| Crystal | Space group | System | Theory | Mean distance to the nearest neighbour [Å] | Shortest distance from Ga to its first shell of neighbours [Å] | Longest distance from Ga to its first shell of neighbours [Å] |
|---|---|---|---|---|---|---|
| GaAlN2 | P4/mmm | +1.5% uniaxial strain along [110], other dimensions held | DFT (PBEsol) | 2.071 | 2.071 | 2.102 |